DFT results

| formula | symmetry | system | functional | V/N [Å³ per atom] |
|---|---|---|---|---|
| Mn2Mg2S3Se | Cm | +1% [001] uniaxial strain | SevenNet-0+D3(BJ) (machine-learned potential) | 23 |
| AcCsSe2 | P6_3/mmc | - | HSEsol | 37 |
| BaPb2Sc4O9 | R-3m | - | mBEEF | 14 |
| Ge2H2Cl4 | P21/c | - | r2SCAN+D3(BJ) | 23 |